First-principles data

Calculations on MoBi₁₆Y₁₅O₄₈ in R3 with r²SCAN yield a formation energy per atom of -2.5 eV per atom.

With r²SCAN, we obtain for PdAu2Ga3 in P21/m a formation energy per atom of -0.3 eV per atom.